Computed values

Within HSE12, AlB2-type YB2(10-11) surface in P6/mmm, no. 191 (11.4 Å thin film) is found to have a density of electronic states g(E) within roughly 0.2 eV on either side of the Fermi level of 0.235 states/eV per atom. BaLa3(110) surface in P4/mmm, no. 123 (5.2 Å thin film) was studied in r2SCAN+SOC, where its density of electronic states g(E) within roughly 0.2 eV on either side of the Fermi level equals 1.671 states/eV per atom. Within HSE06, Ti5In in P-62m, no. 189 is found to have a density of electronic states g(E) within roughly 0.2 eV on either side of the Fermi level of 0.540 states/eV per atom. CoPt4Pd(110) surface in P4/mmm, no. 123 (7.7 Å thin film) was studied in r²SCAN, where its density of electronic states g(E) within roughly 0.2 eV on either side of the Fermi level equals 1.049 states/eV per atom, its spin polarization near the Fermi level equals -21.03 % and its maximum spin magnetic moment on a single atom equals 2.294 μB. Within MVS, RuCuAl3(110) surface in I4mm, no. 107 (4.4 Å thin film) is found to have a density of electronic states g(E) within roughly 0.2 eV on either side of the Fermi level of 0.447 states/eV per atom. Within AM05, B19 TiAu(100) surface in Pmma, no. 51 (13.8 Å thin film) is found to have a density of electronic states g(E) within roughly 0.2 eV on either side of the Fermi level of 1.286 states/eV per atom, a spin polarization near the Fermi level of 1.80 % and a maximum spin magnetic moment on a single atom of 1.042 μB. Within PBEsol, Sc8C2O(110) surface in C2/m, no. 12 (11.2 Å thin film) is found to have a density of electronic states g(E) within roughly 0.2 eV on either side of the Fermi level of 1.208 states/eV per atom. The (10-10) surface of NiWP2 in P63/mmc (14.4 Å film) was studied in PBEsol, where its density of electronic states g(E) within roughly 0.2 eV on either side of the Fermi level equals 0.427 states/eV per atom. Within r2SCAN+rVV10, MnAl3(100) surface in P42/mnm, no. 136 (12.4 Å thin film) is found to have a density of electronic states g(E) within roughly 0.2 eV on either side of the Fermi level of 0.308 states/eV per atom, a spin polarization near the Fermi level of 34.42 % and a maximum spin magnetic moment on a single atom of 4.048 μB. Zr3Ti2N5(010) surface in Immm, no. 71 (4.4 Å thin film) was studied in LDA (remark: doubtful), where its density of electronic states g(E) within roughly 0.2 eV on either side of the Fermi level equals 0.471 states/eV per atom. Within PBEsol, Co8Sn(101) surface in I4/mmm, no. 139 (9.7 Å thin film) is found to have a density of electronic states g(E) within roughly 0.2 eV on either side of the Fermi level of 1.046 states/eV per atom, a spin polarization near the Fermi level of -62.58 % and a maximum spin magnetic moment on a single atom of 1.789 μB. The (001) surface of TiVN in P21/c (8.6 Å film) was studied in r²SCAN, where its density of electronic states g(E) within roughly 0.2 eV on either side of the Fermi level equals 0.730 states/eV per atom.